r²SCAN (VASP) predicts that H interstitial at the (111) intrinsic stacking fault in cubic InP (indium phosphide) (F4̄3m) (q = +1) (remark: not checked against measurements; uncertain by about 0.005 eV from the potential step across the fault) has a segregation energy (on the lowest site in the fault, negative if bound, from the side of the polar fault on which the guest's energy is lower) of -0.043 eV.